## ScInO3 in R3c
r2SCAN results
formation enthalpy: -2.8 eV atom⁻¹

## Li2La2Ge3 in Cmcm
LDA results
remark: doubtful: it includes the strain energy of another functional's geometry
formation enthalpy: -0.8 eV atom⁻¹

## Nb8C7N in P-3m1
AM05 results
remark: doubtful: it includes the strain energy of another functional's geometry
formation enthalpy: -0.7 eV atom⁻¹

## Pt3Te2 in I4/mmm
PBE+D3(BJ) results
formation enthalpy: -0.1 eV atom⁻¹

## Mo2P2O in R-3m
PBE results
remark: doubtful: it includes the strain energy of another functional's geometry
formation enthalpy: -0.4 eV atom⁻¹

## lanthanum orthoantimonate (LaSbO4) in Pbcn
r2SCAN results
formation enthalpy: -2.6 eV atom⁻¹

## Li2AgCu2Cl5 in C2/m
PBE results
formation enthalpy: -1.1 eV atom⁻¹

## ordered K0.5Li0.5NbO3 in C2
r2SCAN results
remark: doubtful: it includes the strain energy of another functional's geometry
formation enthalpy: -2.8 eV atom⁻¹

## NbTi3C4 in R-3m
PBE results
formation enthalpy: -0.8 eV atom⁻¹

## indium(II) sulfide (InS) in P6_3/mmc, two-dimensional crystal, 1-layer slab
LDA results
remark: doubtful: it includes the strain energy of another functional's geometry
formation enthalpy: -0.6 eV atom⁻¹

## Ni4ZnCdO8 in I-4
r2SCAN results
remark: doubtful: it includes the strain energy of another functional's geometry
formation enthalpy: -1.2 eV atom⁻¹

## GeO2 in P63/mmc
SevenNet-l3i5 (machine-learned potential) results
formation enthalpy: -1.5 eV atom⁻¹
experiment: GeO2 (hexagonal, P3121): formation enthalpy = -551 kJ/mol, or -1.904 eV/atom (298 K)